According to r2SCAN+rVV10, a surface Ru atom (bonded to O and 9 Ru, and to Cl of the adsorbate; 1.1 Å below the adsorbate-free surface's top heavy atom; one of 4 alike) beside reacted GeCl4 (split into Cl2Ge (on O and Ru) and 2 × Cl (on Ru)) on Ru(0001), with a quarter layer of O in hcp hollows (2×2) (coverage 0.99 per nm²) (remark: other products may be lower) has a bond length d(Ru-O) of 2.03 Å, a minimum Ru–Ru bond length of 2.60 Å, a maximum Ru–Ru bond length of 2.83 Å and a Ru–Cl(ads) bond length of 2.47 Å.